Simulation summary

gaseous MgCpCl⁺, doublet, cation of: chloro(cyclopentadienyl)magnesium; ωB97X-D3(BJ); Hirshfeld charge of the magnesium atom: 0.71 e; Cp ligand charge (Hirshfeld): 0.59 e; Hirshfeld charge of the chlorine atom: -0.29 e; Mg Hirshfeld spin population: 0.06; integrated spin density on the cyclopentadienyl moiety (Hirshfeld partitioning): 0.93; Cl Hirshfeld spin population: 0.01